Simulation summary

With r2SCAN+U, we obtain for CrVO3 (space group R32) an enthalpy of formation of -2.43 eV atom⁻¹. With DFT-r2SCAN, we obtain for Zr<sub>6</sub>MnSb<sub>2</sub> (space group P-62m) a maximum local moment m<sub>max</sub> of 2.96 Bohr magnetons, a saturation magnetization of 0.00 T, a Fermi-level spin polarization magnitude of 0.00 % and an energy of the lowest non-ferromagnetic order relative to the ferromagnetic state of -12 meV per magnetic atom.